DFT results

| Crystal | Case | Theory | Remark | Result |
|---|---|---|---|---|
| antiparallel bilayer of CdI2-type ZnBr2 with AbC AcB stacking | bottom-up stacking notation, uppercase anions | rev-vdW-DF2 | not checked against measurements | valence band maximum relative to the vacuum above -7.119 eV; conduction band minimum relative to the vacuum above -3.890 eV |
| amorphous In-Ga-Zn oxide (In:Ga:Zn = 2:3:1) | O atom (neighbours Ga at 1.91 Å (which has 4 O), In at 2.10 Å (5 O), In at 2.17 Å (6 O), Zn at 2.19 Å (5 O); 2.64 Å from the defect) at an O vacancy holding one H (charge -1; as H on metal; the missing O was bonded to 1 In, 2 Ga and 1 Zn; nearest metals Ga at 1.6 Å, Ga at 1.8 Å, Zn at 2.5 Å, In at 2.8 Å and Ga at 3.3 Å) | DFT-r2SCAN | not checked against measurements; a learned potential made the glass; metals trap two of the electrons, and in HSE06 such forms are almost never as stable as charge +1; without the cell's charged background, about 0.2 eV higher per unit of positive charge; with the core hole its sign may differ | initial-state O 1s binding-energy shift (relative to its element's mean in the defect-free film) -0.82 eV; initial-state O 1s binding-energy shift (relative to the same atom without the defect) -1.09 eV |